Computed values

[RPA+rSE@PBEsol//r2SCAN+rVV10] InMe3 adsorbed on hydroxylated α-Al2O3(0001), with 15.3 bridging OH per nm², associative (non-dissociative) adsorption at 0.73 nm⁻² (remark: not checked against measurements): adsorption energy (negative if bound) = -1.18 eV
[PBEsol ΔSCF on r2SCAN+rVV10 geometries] (101) surface of α-cristobalite SiO2 with a single-silanol density of 4.9 nm⁻², Al atom (in C12H31AlN3; bonded to 3 N, and to O of the surface) of reacted Al(NEt2)3 (turned into C12H31AlN3 (with H from the slab, on O)), adsorption density 0.61 nm⁻² (remark: its lab check passed, but had no case like this; its calibration, in a metal, may not carry over; other products may be lower): core-level Al 2p3/2 binding energy (from the vacuum level of the adsorbate-free surface, calibrated to one measured line) = 78.95 eV
[PBEsol on r2SCAN+rVV10 geometries] rutile TiO2, (110) film clamped to the lattice of IrO2, space group Cmm2, the ideal rutile cell's axes a ≤ b (remark: not checked against measurements): mean Born effective charge of Ti along a = 6.29 e, mean Born effective charge of Ti along b = 6.29 e, mean Born effective charge of Ti along c = 6.25 e, mean Born effective charge of O along a = -3.14 e, mean Born effective charge of O along b = -3.14 e, mean Born effective charge of O along c = -3.12 e
[HSE06 hybrid DFT] wurtzite Al0.83Sc0.17N doped with 4.17% Gd on the cation sites, stress-free, Al38Sc8Gd2N48 SQS supercell, one configuration (remark: not checked against measurements): lattice constant a = 3.211 Å, lattice constant c = 5.038 Å